Calculated properties

crystal; space group; case; theory; remark; result
NbPtGe; Pnma, no. 62; -; the RPA on formation and cohesion (on r2SCAN's orbitals); -; "E_f (RPA) -0.60 eV/atom; E_coh (RPA) 6.07 eV/atom"
La3NiGe2; Pnma, no. 62; -; r²SCAN; the crystal is unstable; exothermicity of the H2 uptake reaction 1.83 eV per molecule
Mo3CoP4; P6_3/mmc, no. 194; compare: mixture; BEEF-vdW against the same mixture relaxed again; -; E(compound) − E(competing-phase mixture) in BEEF-vdW 1 meV/atom
ThCr2Si2(116); I4/mmm, no. 139; -; r²SCAN; -; surface energy σ 1.77 J/m²
ZrTiVO6; Pca21; -; r2SCAN+U; the magnetic order is undecided; magnetic moment per atom 0.11 Bohr magnetons per atom
half-Heusler ZrIrSb; -; -; the RPA on the bulk modulus (on r2SCAN's orbitals); -; RPA bulk modulus 164 GPa
cobalt monoboride(210); Pnma, no. 62; -; PET-MAD, on structures that it relaxed and DFT didn't; on (210), with the saddle 0.42 eV below the gas; dissociative adsorption barrier of gas-phase H2 (MLIP, on MLIP-relaxed structures) 0.00 eV
Cu2FeRh3O7; P6_3/mmc, no. 194; -; r2SCAN+U; -; enthalpy of formation -1.03 eV/atom